Computed values

Formula	Symmetry	Method	ΔE_mix vs. R3 Zn2SnSiO6 and R3 Mg2SnSiO6 [meV atom⁻¹]
Mg3ZnSn2Si2O12	#146	PBEsol	-1.047